DFT results

We ran DFT-r2SCAN on ZrSiO4 (I41/amd) and found that its mass per unit volume is 4.63 g/cm³, its energy relative to competing phases is -40 meV/atom and its cohesive energy Ec is 7.04 eV atom⁻¹. In experiments on ZrSiO4 (I41/amd), the density is 4.56 g/cm³ (tetragonal, 293 K). When Ba3Y4O9 (R3) is calculated with DFT-r2SCAN, the mass per unit volume is 5.55 g/cm³, the energy relative to competing phases is 11 meV/atom and the cohesive energy Ec is 6.48 eV atom⁻¹. When CsLi2Pt3 (P6/mmm) is calculated with DFT-PBE, the mass per unit volume is 10.56 g/cm³, the energy relative to competing phases is 138 meV/atom, the cohesive energy Ec is 3.73 eV atom⁻¹ and the total DOS at the Fermi energy is 0.23 per eV per atom. We ran DFT-r2SCAN on CaZr(BO3)2 (R-3) and found that its mass per unit volume is 3.64 g/cm³, its energy relative to competing phases is 9 meV/atom and its cohesive energy Ec is 6.89 eV atom⁻¹.